With RPBE//rev-vdW-DF2, we obtain for the Langmuir–Hinshelwood step AlH₃Cl* + WO₂Cl* → WHO₂Cl* + AlH₂Cl* on W(110) an activation barrier from the separately adsorbed reactants of 0.45 eV.
With rev-vdW-DF2, we obtain for the reaction H2* + Br* → HBr* + H* on Si-terminated C49-TiSi2(021) (axes a < c < b) (remark: this method missed its lab check) an activation barrier from the separately adsorbed reactants of 1.41 eV.
With RPBE//rev-vdW-DF2, we obtain for the conversion of Ta(CH<sub>3</sub>O)<sub>2</sub>N* + H* to Ta(CH<sub>3</sub>O)N* + CH<sub>3</sub>OH* on the N termination of ε-TaN(10-11) (remark: the saddle is only one stage's, and another may be higher; DFT didn't follow the whole path) an activation barrier from the separately adsorbed reactants of 2.41 eV.
Calculations on the reaction cyclo[C(CHCH2)CH(O)CHCHCHCH]* + O* → cyclo[C(CHCH)CH(O)CHCHCHCH]* + OH* on Ru(10-15) with rev-vdW-DF2 (remark: this method missed its lab check) yield an activation barrier from the separately adsorbed reactants of 1.65 eV.